DFT results

| Crystal | Symmetry | Case | Method | Remark | Result |
|---|---|---|---|---|---|
| wurtzite GaN | P63mc | In on Ga's site next to Mn on Ga's site, charge 0, spin 2, about Cs symmetry, nucleus: Ga with 4 N at 1.94 Å, 3.26 Å from the atom with the most spin, mean of 2 alike | DD-PBE0 on HSE06 geometries | - | nuclear quadrupole coupling constant (NQCC) of gallium-69 5.27 MHz; atomic spin population (Voronoi partitioning) 0.008 electrons |
| monoclinic gallium oxide | - | substitutional In on the Ga site paired with substitutional Li on the Ga site, charge -1, spin 1/2, on the Ga site with 4 O at a mean 1.84 Å and the Ga site with 6 O at a mean 2.00 Å, about C1 symmetry, nucleus: Ga with 6 O at 1.92 to 2.07 Å, 1.98 Å from the atom with the most spin | HSE06 | the sign means little, as η is near 1 | nuclear quadrupole coupling constant (NQCC) of gallium-69 -5.11 MHz; electric field gradient asymmetry parameter 0.96 |